Calculated properties

mBEEF run on Cd2HgTe3 in #31, (010) slab, 13.8 Å film (remark: doubtful: it includes the strain energy of another functional's geometry) finished: specific surface energy = 0.1 J/m2
r2SCAN+rVV10 run on TaMn2Ge in Fm-3m, (110) surface, 6.2 Å film finished: magnetization M = 1.4 μB/atom
HSE06 hybrid DFT run on MnIrCoAl in #216 finished: DOS within ~0.4 eV of E_F = 0.435 states/eV per atom, DOS spin polarization near E_F = -36.57 %, maximum local spin moment = 3.763 μ_B
DFT-LDA run on MnNi2Al4 in #166, substitutional Ag impurity at the Ni site (Ag_Ni), 1 in 8 (remark: doubtful: it includes the strain energy of another functional's geometry) finished: substitutional energy = 1.4 eV
rMS-RPBEl run on NaInGe2O6 in C2/c, P substituting for O (2-fold site), 1 in 24 finished: cell spin magnetic moment = 1 μ_B, maximum local spin moment = 0.356 μ_B
r2SCAN+SOC run on CaPb in #123, (110) slab, 15.1 Å film finished: DOS within ~0.2 eV of E_F = 0.414 states/eV per atom
PBEsol+D3 run on MgHgZnTe3 in #8 finished: electron band mass = 0.07 m_e
r2SCAN+D3(BJ) run on ordered PtS0.5SeTe0.5 in #8 finished: DOS within ~0.4 eV of E_F = 0.192 states/eV per atom
r2SCAN+D3(BJ)-ATM run on Ba2LaNbO6 in #12, substitutional Lu impurity at the Ba site (Lu_Ba), 1 in 6 finished: substitutional energy = 1.1 eV
HSE06 hybrid DFT run on Au2Al in Cmc21, (010) surface, 8.8 Å film (remark: doubtful: it includes the strain energy of another functional's geometry) finished: specific surface energy = 1.2 J/m2
HSE06 hybrid DFT run on Mg6IrPd2 in #164, (10-10) slab, 7.9 Å film finished: calculated energy gap = 0.0 eV
r2SCAN meta-GGA run on Ag2SbTe2Se in #36 finished: lowest Γ-point phonon frequency excluding acoustic modes (imaginary reported as negative) = 19.28 1/cm
r2SCAN meta-GGA run on MgGe2O5 in Pbam finished: ρ = 5.139 g/cc, mean nearest-neighbour (NN) spacing = 1.872 angstrom, a-axis length = 7.347 angstrom, unit cell dimension b = 7.819 angstrom, cell length c = 5.615 angstrom, avg. distance from Mg to its 8 NNs = 2.369 angstrom
r2SCAN meta-GGA run on YCu7O12 in #204, neutral O-site vacancy (V_O), 40-atom cell finished: DOS within ~0.4 eV of E_F = 0.400 states/eV per atom
PET-OMat-S (machine-learned potential) run on SrAu2Ga2Sn in P-3m1 finished: cell volume per atom = 23 Å3/atom
r2SCAN+rVV10 run on Bi2S2Te in #166, sheet, 3 layers finished: ionization potential (IP) = 6.4 eV
r2SCAN meta-GGA run on MgSc3Pt2 in #26, neutral Pt-on-Mg antisite defect (Pt_Mg), 24-atom cell finished: DOS within ~0.4 eV of E_F = 0.744 states/eV per atom
r2SCAN meta-GGA run on Ti4VGe3 in #140 finished: a-axis length = 9.908 angstrom, cell length c = 5.004 angstrom, ρ = 6.223 g/cc, mean nearest-neighbour (NN) spacing = 2.580 angstrom, separation of the closest pair of atoms = 2.502 angstrom
DFT-LDA run on BaSn3, (0001) film, about 8 Å thick finished: DOS within ~0.2 eV of E_F = 0.685 states/eV per atom
HSE06 hybrid DFT run on Ni2CuAl in #47 finished: DOS within ~0.2 eV of E_F = 0.219 states/eV per atom, ⟨v_F⟩ = 8.904 10⁵ m/s
DFT-LDA run on CaNiGe in P4/nmm, (100) surface, 8.3 Å film finished: electron work function = 3.5 eV
HSE06 hybrid DFT run on Nb2WReSe8 in Pmm2, neutral Re-on-Se antisite (site 4 of 4), 24-atom cell finished: DOS within ~0.4 eV of E_F = 0.184 states/eV per atom, DOS spin polarization near E_F = 7.80 %, cell spin magnetic moment = 0.783 μ_B, maximum local spin moment = 0.452 μ_B
PET-MAD-S 1.6+D3(BJ) (machine-learned potential) run on Cd3HgZn2Te6 in #1, neutral Te-site vacancy (V_Te) (site 2 of 6), 36-atom cell, from the pure elements finished: ΔE_f = 2.2 eV
DFT (PBEsol) run on TaIrRhCo in P-1 finished: bulk modulus K = 305 GPa